Calculated properties

According to rev-vdW-DF2, the band of the torsion of OH bonded to Si (one mode per cell) at the reacting site after the step O-H* + Hf(NEt2)4 → O-Hf(NEt2)3* + HNEt2 on α-cristobalite SiO2(101) surface with 4.9 single silanol groups per nm² (1.6 nm² cell) (remark: such values missed their lab check in r2SCAN+rVV10; the product may have lower forms) has a harmonic frequency ω of 969 1/cm.